Calculated properties

| crystal | space group | case | functional | remark | result |
|---|---|---|---|---|---|
| GaN | - | germanium atom occupying a nitrogen lattice site, q = 0, S = 1/2, approximately C1 symmetry | PBEsol on HSE06 geometries | - | total spin population on the Ga atoms 0.24 electrons; total spin population on the Ge atoms 0.35 electrons; total spin population on the N atoms 0.41 electrons |
| monoclinic InGaZnO₄ | P2/m | gallium vacancy, Ga/Zn row ordering, 0 charge state, spin-1/2, near-C1 symmetry | r2SCAN on HSE06 geometries | the state is in doubt | total spin population on the Ga atoms 0.00 electrons; total spin population on the In atoms 0.01 electrons; total spin population on the O atoms 0.97 electrons; total spin population on the Zn atoms 0.02 electrons |
| monoclinic Ga₂O₃ | - | defect pair of the gallium vacancy and a nitrogen atom occupying an oxygen lattice site, charge state -1, S = 1/2, at the Ga site coordinated by 4 O (mean bond length 1.84 Å) and the O site coordinated by 3 Ga (mean bond length 1.87 Å), approximately C1 symmetry | PBEsol on HSE06 geometries | this charge is never the stable one | total spin population on the Ga atoms 0.04 electrons; total spin population on the N atoms 0.60 electrons; total spin population on the O atoms 0.36 electrons |
| GaP | - | gallium self-interstitial, 0 charge state, S = 1/2, symmetry close to Cs | DFT-HSE06 | this charge is never the stable one; the state is in doubt | total spin population on the Ga atoms 0.66 electrons; total spin population on the P atoms 0.34 electrons |